formula & system & theory & result \\
\hline
Ti in place of one Si atom 2.6 Å below the Si-terminated MnP-type RhSi(011) surface & axes b < a < c & rev-vdW-DF2 & height of Ti above the clean surface's top atoms -2.30 Å; displacement of Ti from the lattice site 0.27 Å; distance from Ti to the nearest Rh 2.36 Å; distance from Ti to the nearest Si 2.81 Å; Bader charge of Ti 1.38 e; largest displacement of a host atom 0.37 Å \\
Ti-doped stepped Ru(10$\bar{1}$5) (one dopant atom on the Ru site 2.3 Å below the surface) & - & rev-vdW-DF2 & height of Ti above the clean surface's top atoms -2.26 Å; displacement of Ti from the lattice site 0.04 Å; distance from Ti to the nearest Ru 2.49 Å; Bader charge of Ti 1.29 e; largest displacement of a host atom 0.07 Å \\
single Ti dopant replacing a host atom 4.4 Å under the Ir(111) surface & - & rev-vdW-DF2 & height of Ti above the clean surface's top atoms -4.40 Å; displacement of Ti from the lattice site 0.00 Å; distance from Ti to the nearest Ir 2.69 Å; Bader charge of Ti 1.44 e; largest displacement of a host atom 0.04 Å \\